Calculated properties

At the r2SCAN+rVV10, with faces that a learned potential relaxed and DFT didn't level, KCu2AsSe4 (I-42m) shows an energy of formation of a 5 nm nanocrystal based on surface slabs optimised with an ML potential instead of DFT of -0.318 eV atom⁻¹. At the DFT-HSE06 level, Al2ZrSn4O13 (P2/m) shows a calculated bandgap of 3.08 eV.